Simulation summary

1. gas-phase ligand exchange MoO2(acac)2 + SiH3N(CH3)2 → MoO2(N(CH3)2)(acac) + SiH3OC(CH3)(CHC(CH3)(O)), acac: acetylacetonate: transition-state theory with Eckart tunneling on ωB97M-V//ωB97X-D3(BJ) (remark: not checked against measurements) log10(k∞/cm³ molecule⁻¹ s⁻¹) at 100 °C -27.3, log10(k∞/cm³ molecule⁻¹ s⁻¹) at 200 °C -25.2, log10(k∞/cm³ molecule⁻¹ s⁻¹) at 300 °C -23.8, log10(k∞/cm³ molecule⁻¹ s⁻¹) at 400 °C -22.8
2. gas-phase dissociative electron attachment e⁻ + Se(tBu)2 → Se(tBu)⁻ + tBu: r2SCAN-D4//ωB97X-D3(BJ) (remark: not checked against measurements) reaction threshold energy from thermochemistry at 0 K 0.24 eV
3. clean rutile TiO2(110), surface Ti atom (bonded to 5 O, and to O of the adsorbate; 1.3 Å below the adsorbate-free surface's top heavy atom; one of 2 alike) beside reacted hexafluoroacetylacetone (enol) (split into C5HF6O2 (on Ti) and H (on O)), 0.87 nm⁻² coverage: HSE06 ΔSCF on r2SCAN+rVV10 geometries (remark: its lab check passed, but had no case like this; its calibration, in a metal, may not carry over; other products may be lower; less sure, as electrons probably drifted into a level that the hole pulls down; less sure for a transition metal in a compound) BE(Ti 2p3/2) relative to E_vac of the surface prior to adsorption (single-line experimental calibration) 464.33 eV
4. TaSi2 (space group P6_222), Sc substitutional on Si, element-rich limits at μi = μi(pure element) or where a vacancy formation energy reaches zero, other compounds neglected: r²SCAN (remark: not checked against measurements) dissolution energy of Sc from bulk Sc (Ta-rich) 0.63 eV, dissolution energy of Sc from bulk Sc (Si-rich) 1.32 eV
5. zinc-blende InP, Pt substitutional on In, charge +1, spin 1, about Cs symmetry, nucleus: In with 4 P at 2.55 to 2.61 Å, 4.17 Å from the atom with the most spin: HSE06 (remark: the ground state is unsure; the isotropic part lacks core polarization) A(¹¹⁵In) principal value (smallest in magnitude) 43.9 MHz, intermediate-magnitude principal value of the ¹¹⁵In hyperfine tensor 44.7 MHz, principal ¹¹⁵In hyperfine coupling constant of largest magnitude 64.4 MHz
6. monoclinic (P21/c) Hf0.5Zr0.5O2 with Gd on 12.5% of cation sites and F on 6.25% of anion sites, no applied stress, one SQS realization with cell contents Hf14Zr14Gd4O60F4: LDA mean static dielectric constant at fixed strain 17.7, lowest principal static dielectric constant at constant strain 14.9, intermediate principal static κ at fixed strain 18.5, largest principal static relative permittivity ε^S 19.6
7. interstitial O in amorphous In-Zn-O with an In/Zn atomic ratio of 5/1, site hosting a peroxo group at defect charge 0, one O having In neighbors at 2.26 and 2.33 Å, its partner Zn at 2.06 Å and In at 2.29 and 2.36 Å: HISS (remark: a learned potential made the glass; not checked against measurements, and a related check on crystals missed; a single hole may be bound too weakly; one site in one model; includes a lasting rearrangement of the glass; a lower form of another sort isn't counted) effective correlation energy U -1.09 eV
8. Ru2Si (space group Pnma), freestanding 0.8 nm thick membrane with (010) surface orientation, made, conduction along [001] at 300 K, 4 atomic planes thick: PBEsol on rescaled r2SCAN geometries (remark: not checked against measurements) Sharvin conductance per unit width with EF shifted by -0.2 eV 3.56 G₀/nm, Sharvin conductance per unit width with EF shifted by -0.1 eV 3.37 G₀/nm, Sharvin conductance per unit width with EF shifted by +0.1 eV 4.30 G₀/nm, Sharvin conductance per unit width with EF shifted by +0.2 eV 4.10 G₀/nm
9. cubic BAs (space group F-43m), complex formed by an As-on-B antisite defect and a vacancy on the B sublattice, ground-state structure at each charge state q: r²SCAN (remark: the spin is unsure; not checked against measurements) (+/0) level relative to the valence band maximum 0.05 eV, dε(+1/0)/dP, referenced to the VBM -8 meV/GPa, pressure coefficient of EC − ε(+1/0) 1 meV/GPa
10. fluorinated monoclinic HfO2(001), with 7.6 bridging F per nm², surface Hf atom (bonded to 4 O and 2 F, and to Cl of the adsorbate; 1.0 Å below the adsorbate-free surface's top heavy atom) beside intact adsorbed BCl3, coverage 0.95 per nm²: HSE06 ΔSCF on r2SCAN+rVV10 geometries (remark: its lab check passed, but had no case like this; one of several forms of this termination; the surface is metastable, as it has a lower form; partly dissociated, with a bond stretched by over 18%; less sure for a transition metal in a compound) XPS chemical shift of Hf 4f7/2 from the substrate component 0.55 eV
11. the gas-phase ligand exchange SiH2(CH3)(N(CH3)2) + SiH4 → SiH3N(CH3)2 + SiH3CH3: transition-state theory with Eckart tunneling on ωB97M-V//ωB97X-D3(BJ) (remark: not checked against measurements) log10 of the reaction efficiency k/k_coll at 100 °C in the high-pressure limit -42.0, log10 of the reaction efficiency k/k_coll at 200 °C in the high-pressure limit -34.2, log10 of the reaction efficiency k/k_coll at 300 °C in the high-pressure limit -29.1, log10 of the reaction efficiency k/k_coll at 400 °C in the high-pressure limit -25.5
12. the reaction HCHO* → CH2* + O* on Mo(110) precovered with 1.7 C6H6 per nm², 1.75 nm² cell: optB88-vdW//rev-vdW-DF2 (remark: not checked against measurements) energy of reaction with all species adsorbed separately -1.60 eV
13. the reaction MoOCl3* → MoCl3* + O* on Si-terminated Mo5Si3(110): harmonic transition-state theory on rev-vdW-DF2 (remark: this method missed its lab check on barriers; a bond is so stretched that an adsorbate may be little more than its pieces; the barrier may be far too high, as the path may not begin at the reactant's lowest pose) log10(kf/s⁻¹) at 200 °C 5.5, log10(kf/s⁻¹) at 300 °C 6.8, log10(kf/s⁻¹) at 400 °C 7.7
14. hydroxylated α-cristobalite SiO2(101) with 4.9 single silanols per nm², reaction O-Co(MeCp)* + H2O → O-Co(OH)* + MeCpH (co-reactant's ligand exchange; following O-H* + Co(MeCp)2 → O-Co(MeCp)* + MeCpH; the grafted Co is bonded to one O and one OH of the surface), 1.63 nm² supercell: RPBE//r2SCAN+rVV10 (remark: not checked against measurements; the reference surface relaxed to a lower form) E_ads before reaction (negative = bound) -0.68 eV, net reaction energy including product desorption, from separated reactants to separated products 0.25 eV, best-site reaction energy including product desorption, from separated reactants to separated products (best of the sites found) 0.31 eV, E(adsorbed products) − E(separated reactants), before desorption 0.01 eV, E_des (product) 0.25 eV
15. 4H-SiC(11-20), clean before adsorbing 1.9 Br nm⁻², reaction HBr(g) → Br(surface) + 1/2 H2(g), 1.07 nm² supercell: HSE06//r2SCAN+rVV10 (remark: r2SCAN+rVV10 missed its lab check on metals) average ΔE of reaction over the coverage range from zero to the present coverage -1.15 eV
16. amorphous In-Ga mixed oxide with a molar In-to-Ga ratio of 2:1, O atom (neighbours Ga at 1.90 Å (which has 4 O), In at 2.12 Å (6 O), In at 2.17 Å (6 O), In at 2.26 Å (6 O)), undefected host, quenched structure no. 6, broadening width 1 eV, energies corrected to reproduce the experimental peak in ZnO: LAK with a full core hole on r2SCAN geometries (remark: such values missed their lab check; a learned potential made the glass) O K-edge absorption threshold (taken at a cross-section of 0.25 Mb) 532.80 eV, O K-edge absorption centroid position in the 528–548 eV window 538.59 eV, oxygen K-edge absorption peak energy (1st of 3 peaks) 534.4 eV, position of the 2nd of 3 oxygen K-edge absorption peaks 538.2 eV, O K-edge XANES peak position (peak 3 of 3) 543.9 eV